DFT results

CaY2O2 (space group I4/mmm) by r2SCAN+rVV10 => energy of formation -2.53 eV/atom